Ru(CH3C(O)CHC(CH2)O)(acac)2 adsorbed on Ru(0001), acac: acetylacetonate by rev-vdW-DF2 (remark: close to its periodic image, so may depend on the cell's size) → shortest bond from adsorbate Ru to surface Ru 2.41 Å, shortest interfacial C–Ru bond, adsorbate C to surface Ru 2.18 Å, shortest interfacial O–Ru bond, adsorbate O to surface Ru 2.05 Å, shortest interfacial H–Ru bond, adsorbate H to surface Ru 1.90 Å, longest intra-adsorbate C-C bond length 1.51 Å, maximum C–O bond distance in the adsorbate 1.34 Å